DFT results

CuPtAl3 [No. 13], 2/2 superlattice by MACE-MPA-0 (machine-learned potential) → formation energy per atom -0.59 eV/atom